First-principles data

Compound, Symmetry, Functional, Volume per atom [Å^3/atom]
YSnVS5, P21/m, r²SCAN+rVV10, 21
BaCa2O3, P-3m1, r2SCAN, 16
Ca6Pt5RhF24, P-1, HSE06, 14
Ta2Bi2O, P-42_1m, r²SCAN+rVV10, 23